Simulation summary

Formula  Case  Theory  Remark  Result
clean W(110)  one impact of a neutral 25 eV Cl atom, incident at 90° to the surface plane, undeflected path 0.87 and 0.84 Å from W atoms at the top and 2.1 Å below it, respectively, target temperature 0 K, depth increasing inward from the highest host atom  r2SCAN molecular dynamics  one trajectory, not a mean  gain in potential energy (at 0.7 fs) -1.74 eV; gain in potential energy (at 5.9 fs) -2.76 eV; gain in potential energy (at 11 fs) -3.46 eV; gain in potential energy (at 16.2 fs) 1.27 eV; gain in potential energy (at 20.7 fs) 13.37 eV; gain in potential energy (at 24.4 fs) 7.26 eV
Si(100)-(2×1), with one OH and one H on each dimer, and every OH on the same side of the row, then modified (OH replaced by F: 2.5 per nm²)  recoil ejection of F from the surface, kick along the outward normal to the F atom, which has 1 F-Si bond to the surface and lies 0.60 Å below the highest atom, 1.18 nm² cell at 0 K, one trajectory after a recoil of 6.895 eV  r2SCAN molecular dynamics  -  gain in potential energy (at 6.72 fs) 1.55 eV; gain in potential energy (at 14.71 fs) 3.18 eV; gain in potential energy (at 23.71 fs) 4.26 eV; gain in potential energy (at 34.21 fs) 4.98 eV; gain in potential energy (at 47.71 fs) 5.44 eV; gain in potential energy (at 62.71 fs) 5.57 eV